Calculated properties

r²SCAN on r²SCAN+rVV10 geometries predicts that the reaction Na-O + H2 → Na-H + H-O of one molecule with one Na-O bond in amorphous Na2Si2O5 (at one 2.24 Å bond picked as typical, with the attacked Na bonded to 5 O, and the leaving O to 1 Si and 3 Na at angles of 86°, 116° and 120° to the bond) (remark: barely checked against measurements; a learned potential made the glass; other bonds change too; probably about 0.2 eV too low, to judge by coupled cluster on molecules; the search is unsure in glasses with a metal; the attacked bond doesn't fully break; includes a lasting rearrangement of the glass) has a TS energy (relative to the isolated molecule and bare glass) of 1.67 eV.
LAK on r²SCAN geometries gives an O atom (bonded to 1 In, 1 Ga and 2 Zn; 3.49 Å from the defect) at interstitial H (charge -1; as H on metal; nearest metals Zn at 1.8 Å, In at 2.0 Å, Zn at 2.0 Å, Ga at 3.1 Å and Zn at 3.6 Å) in amorphous In-Ga-Zn oxide (In:Ga:Zn = 1:3:2) (remark: such values missed their lab check; a learned potential made the glass; usually not the lowest form at this charge; includes a lasting rearrangement of the glass) a ¹⁷O QCC (C_Q) of 3.15 MHz.
HSE gives the (Si_Hf + Al_Si) complex in zircon-type hafnium orthosilicate (ground-state configuration in each charge state) (remark: not checked against measurements) a (-1/-2) thermodynamic transition level above the valence band edge of 5.56 eV, a pressure coefficient of ε(-1/-2) − EV of 72 meV/GPa and a d[EC − ε(-1/-2)]/dP of -47 meV/GPa.
RPBE ΔSCF on r²SCAN+rVV10 geometries predicts that an N atom (in C8H24N4Ta; bonded to 2 C and Ta; accepting an H bond from N; one of 4 alike) of the adsorbed product of the step N-H* + Ta(NMe2)5 → N-Ta(NMe2)4* + HNMe2 on NH/TiN(111) (1 ML, bulk-continuation N sites) (coverage 1.08 × 10¹⁴ cm⁻²) (remark: its lab check passed, but had no case like this; an idealized termination; the product may have lower forms; the hole is probably overscreened in this small cell) has a N 1s core-level binding energy (CLBE, Fermi-level reference, aligned to one measured peak) of 398.31 eV and a N 1s binding energy shift relative to the substrate peak of 1.09 eV.
r²SCAN-D4/SMD//B3LYP-D4 predicts that the aqueous cleavage of the Si-Si bond of Si(OH)3-Si(SiH3)2GeH3 (a cluster model of SiGe) by OH⁻ (3 further explicit waters, etchant at 1 mol/L, associative path) (remark: this method missed its lab check) has an effective activation Gibbs energy at 25 °C (maximum rise above the lowest preceding minimum, reactants included) of 59.2 kJ/mol and a base-10 logarithm of the per-bond Eyring rate in s⁻¹ at 25 °C and an etchant concentration of 1 mol L⁻¹ of 2.4.
r²SCAN predicts that the (Ti_Si + Al_Si) complex in 4H-carborundum (4H polytype, charge -1, on the Si site with 4 C at 1.89 to 1.90 Å and the Si site with 4 C at 1.88 to 1.89 Å, atom: C with 2 Si at 1.84 Å, 1 Ti at 1.97 Å and 1 Al at 1.98 Å, 2.0 Å from the defect) has a net Bader charge on C in the ground state of -2.51 e and a shift in the QTAIM atomic charge of C from its value in the defect-free crystal of 0.22 e.
r²SCAN+rVV10 gives the etch step (*Si)SiCl3 + H2O(g) → *SiH + SiCl3(OH)(g) (H2O breaking the last Si-Si back bond; once the site has reacted with 2 Cl2) on silicon (100) surface in the 2×1 reconstruction with one chlorine atom at each end of every dimer (1.18 nm² surface cell) (remark: includes the strain of a crowded layer; may include the relief of strain in an etched pit) a length of the newly formed Si–H bond in the product of 1.47 Å.
optB86b-vdW on r²SCAN geometries predicts that Ti_Zr in zirconium boride (P6/mmm) (chemical potentials bounded by the elemental phases or spontaneous vacancy formation, competing compounds not considered) (remark: not checked against measurements; may not be converged with the cell's size) has a dissolution energy of Ti from bulk Ti (Zr-rich) of 0.30 eV and a dissolution energy of Ti from bulk Ti (B-rich) of -2.86 eV.
RPBE//r²SCAN+rVV10 gives the reaction O-SiH2(NHtBu)* + NH2 → O-SiH(NHtBu)* + NH3 (hydrogen abstraction by a radical; following O-H* + SiH2(NHtBu)2 → O-SiH2(NHtBu)* + tBuNH2; the grafted Si is bonded to one O of the surface) on α-cristobalite SiO2(101) with 4.9 single silanols per nm² (1.63 nm² cell) (remark: not checked against measurements; depends by tenths of an eV on whether the radical is hydrogen-bonded; depends on whether the radical takes a hydrogen bond) an intrinsic activation energy (adsorbed state to transition state) of 0.09 eV, a barrier height measured from the separated reactants of -0.01 eV, an E(TS) − E(adsorbed products) of 1.06 eV and an overall ΔE‡ including the desorption step (greatest rise from any state to any that follows it) of 0.14 eV.
RPBE on rescaled PBEsol geometries predicts that the Ga impurity on the (100) surface of copper (Fm3̄m) (Ga line density of one atom per 7.6 Å of ledge, unreconstructed vicinal (9 1̄ 1) face with ledges along [011] and terraces 11.4 Å across) (remark: the same calculation in r2SCAN+rVV10 missed its lab check; the binding is too near zero to tell its sign) has a step binding energy (most stable step site vs. most stable terrace site, positive if the step is favored) of 0.05 eV, a change in step energy per unit length on moving Ga from the terrace to the step of -6 meV/Å, a log10 enrichment factor of the preferred step site over the preferred terrace site from dilute-limit Boltzmann statistics at 25 °C of 0.8, a log10 enrichment factor of the preferred step site over the preferred terrace site from dilute-limit Boltzmann statistics at 200 °C of 0.5 and a log10 enrichment factor of the preferred step site over the preferred terrace site from dilute-limit Boltzmann statistics at 400 °C of 0.4.
binary-encounter-Bethe (BEB) theory on G0W0 levels//ωB97X-D3(BJ) gives gaseous BH(NMe2)2 (name: bis(dimethylamino)borane) (remark: not checked against measurements) a k_ion (Maxwellian electrons, kBT = 2 eV) of 5.7e-16 m³/s, a k_ion (Maxwellian electrons, kBT = 3 eV) of 4.1e-15 m³/s, a k_ion (Maxwellian electrons, kBT = 5 eV) of 2.5e-14 m³/s and a k_ion (Maxwellian electrons, kBT = 10 eV) of 1.3e-13 m³/s.
rev-vdW-DF2 predicts that the elementary step SiH₃Cl* → SiH₂Cl* + H* on NiSi(111) (Ni/Si termination, CH₂CHCH₂ precoverage 1.7 nm⁻²) (surface cell area 1.16 nm²) (remark: this method missed its lab check on clean surfaces' barriers; the barrier may be too low, as DFT didn't follow the whole path; it binds differently on the clean surface; the clean surface's value is doubtful) has a difference in gas-referenced transition-state energy between the covered and clean surfaces (covered − clean) of -0.32 eV.
B3LYP-D4/C-PCM gives the first transition state in the aqueous cleavage of the Zr-O bond of Zr(OH)3-OZr(OH)3 (a cluster model of ZrO2) by HF (4 further explicit waters, etchant at 1 mol/L, a path on which the metal first binds the new group; at this point: Zr-F forms) a length of the Zr–O bond to the leaving group of 2.007 Å, an imaginary-mode frequency νi (magnitude) of 103 cm^-1, a forming Zr–F bond distance of 3.030 Å and an angle between the forming bond and the leaving-group bond of 78 °.
r²SCAN+rVV10 predicts that one Cs atom on free-standing monolayer 1H-MoSe2 with two neighbouring empty Se columns (where it lands, in a periodic sheet of 77 atoms) has an ε_HOMO relative to E_vac on the atom's side of -4.30 eV and an ε_LUMO relative to E_vac on the atom's side of -3.83 eV.
r²SCAN gives the 15 O atoms (those within 4 Å of the defect) at an O vacancy holding one H (charge -1; as H on metal; the missing O was bonded to 2 In and 1 Ga; nearest metals Ga at 1.9 Å, In at 2.1 Å, In at 2.3 Å, In at 3.2 Å and Ga at 3.3 Å) in a-In-Ga-O (cation ratio In:Ga = 2:1) (remark: not checked against measurements; a learned potential made the glass; metals trap two of the electrons, and in HSE06 such forms are almost never as stable as charge +1; without the cell's charged background, about 0.2 eV higher per unit of positive charge) an average initial-state O 1s BE shift vs. the same atoms in the defect-free cell of -0.02 eV.
harmonic transition-state theory on rev-vdW-DF2 gives MoF₅* dissociation into MoF₄* and F* on Si-terminated Mo₃Si(110) with 7.4 preadsorbed Cl atoms per nm² (surface cell area 1.35 nm²) (remark: this method missed its lab check on clean surfaces' barriers; the saddle has no imaginary mode on a rigid slab; the layer rearranges into a higher form than its reference, and a lower one may exist; any barrier to entering the layer is left out; may be too fast, as any rise to the separated fragments isn't counted) a log10 γ (reaction probability per gas-phase collision with the surface, no blocking by the layer, 300 °C) of -1.9.